Computed values

tetragonal V5Al3 (I4/mmm, tetragonal)
functional: PBEsol
density of states N(E) averaged over approximately EF ± 0.2 eV: 0.867 states/eV per atom

hexagonal ScGaO3 (P6_3/mmc, hexagonal), neutral Sc antisite on the Ga site, 30-atom supercell, elemental reference states
functional: vdW-DF-C09
remark: doubtful: it includes the strain energy of another functional's geometry
defect formation enthalpy ΔHf: -5.0 eV

monoclinic LiAuP2 (C2/m, monoclinic), (010) facet, film 11.3 angstroms in thickness
functional: r2SCAN+SOC
remark: doubtful: it includes the strain energy of another functional's geometry
γ_surf: 0.8 J m⁻²

orthorhombic NaCaClBr2 (Cmcm, orthorhombic)
functional: PET-OMat-S (machine-learned potential)
bulk modulus: 19 GPa

Mg2MnAu9 (P4/mmm), neutral Mg vacancy, 24-atom cell
functional: PBEsol
density of states N(E) averaged over approximately EF ± 0.4 eV: 0.388 states/eV per atom
near-EF spin polarization: -20.60 %
net spin magnetic moment per cell: 9.089 μB
maximum site-projected spin moment: 4.253 μB

triclinic BaAg2SiSTe3 (P1, triclinic), neutral S antisite on the Te site (site 2 of 3), supercell of 32 atoms
functional: DSH
theoretical largest spacing between adjacent energy levels near the Fermi level: 1.585 eV
theoretical HOMO-LUMO gap: 1.585 eV

rhombohedral IrPt3Sb8 (R-3, rhombohedral)
functional: PET-MAD-S 1.6 (machine-learned potential)
formation enthalpy: -0.5 eV/atom

trigonal ZnCd5O6 (P31m, trigonal)
functional: CHGNet 0.3.0 (machine-learned potential)
mean atomic volume: 16 Å^3/atom

monoclinic K2Sn2S5 (C2/c, monoclinic), As-on-S substitution (site 1 of 3), site fraction 1/20
functional: PBEsol
net spin magnetic moment per cell: 1 μB
maximum site-projected spin moment: 0.429 μB

tetragonal Lu2Au2In (P4/mbm, tetragonal), (100) facet, film 7.7 angstroms in thickness
functional: HISS
remark: doubtful: it includes the strain energy of another functional's geometry
γ_surf: 1.4 J m⁻²

tetragonal Sc3RhCo2 (P4/mmm, tetragonal), (110) facet, film 8.8 angstroms in thickness
functional: vdW-DF
remark: doubtful: it includes the strain energy of another functional's geometry
γ_surf: 1.8 J m⁻²

Mn3Pt (Pm-3m), Re substituting for Mn, 1 in 24
functional: r2SCAN
remark: doubtful: the cells may be in different spin or electronic states, so their differences needn't come from the stated change
net spin magnetic moment per cell: 77.64 μB

orthorhombic TaMo2Si6 (C222, orthorhombic)
functional: r2SCAN
density of states N(E) averaged over approximately EF ± 0.4 eV: 0.256 states/eV per atom

LiNbO3-type ZnTiO3 (R3c), Ca substituting for Zn, 1 in 8
functional: optB86b-vdW
theoretical largest spacing between adjacent energy levels near the Fermi level: 2.824 eV
theoretical HOMO-LUMO gap: 2.824 eV
expt.: undoped ZnTiO3 (R-3): band gap 3.1 eV

rhombohedral ordered AlP0.5Sb0.5 (R3m, rhombohedral), (11-20) facet, film 10.3 angstroms in thickness
functional: HSE06
E_vac − E_CBM: 4.3 eV

YSc4Pd5 (P4/mmm), Pt substituting for Pd (site 2 of 3), 1 in 20
functional: r2SCAN
a-axis length: 3.343 Å
unit-cell parameter c: 16.59 Å
average of the 13 shortest interatomic distances from the doping site: 3.073 Å
change in cell volume per atom: -0.063 %

ZrNiGe (P4/nmm)
functional: r2SCAN+SOC
density of states N(E) averaged over approximately EF ± 0.4 eV: 0.561 states/eV per atom

monoclinic TiMo2Al8 (Cm, monoclinic), Mg-on-Ti substitution, site fraction 1/5
functional: TM
remark: doubtful: it includes the strain energy of another functional's geometry
substitution energy: 1.6 eV

tetragonal MgRh2Si (P4/mmm, tetragonal), neutral Rh antisite on the Si site, supercell of 32 atoms
functional: rSCAN
density of states N(E) averaged over approximately EF ± 0.4 eV: 0.378 states/eV per atom

rhombohedral ZnMoF6 (R-3, rhombohedral), (11-20) facet, film 5.2 angstroms in thickness
functional: r2SCAN
mean nearest-neighbor separation: 1.909 Å
film thickness t from the outermost nuclear positions: 5.255 Å
shortest interatomic distance d_min: 1.836 Å

orthorhombic Ir4CuGa3 (Fmmm, orthorhombic)
functional: HSE06
theoretical band gap: 0.0 eV

orthorhombic Y4Au3Al (Pmm2, orthorhombic), Cd-on-Au substitution (site 1 of 3), site fraction 1/12
functional: r2SCAN
a-axis length: 3.778 Å
lattice constant b: 4.592 Å
unit-cell parameter c: 11.19 Å
average of the 9 shortest interatomic distances from the doping site: 3.111 Å
change in cell volume per atom: 0.708 %

trigonal Ta2Mo2CN3 (P3m1, trigonal), neutral Ta antisite on the Mo site (next to 3 C and 3 N), supercell of 32 atoms
functional: r2SCAN
remark: doubtful: the cells may differ in a second way, such as a distortion that only some of them made, so their differences needn't come from the stated change
density of states N(E) averaged over approximately EF ± 0.4 eV: 0.300 states/eV per atom

monoclinic CoCNO2H5Cl2 (C2/c, monoclinic), neutral O-site vacancy, supercell of 48 atoms
functional: r2SCAN+rVV10
net spin magnetic moment per cell: 10 μB
maximum site-projected spin moment: 2.607 μB